DFT results

| compound | space group | functional | remark | formation energy from the elements [eV per atom] |
|---|---|---|---|---|
| Zr3NO | R-3 | DFT (LDA) | doubtful: it includes the strain energy of another functional's geometry | -2.25 |
| In5GaAlP7 | R3m | DFT-r2SCAN | - | -0.42 |
| VNb2TiN4 | P3m1 | MACE-MPA-0 (machine-learned potential) | - | -1.12 |
| ordered Mg0.5Hg0.5Se0.25Te0.75 | P3m1 | MACE-MPA-0 (machine-learned potential) | - | -0.55 |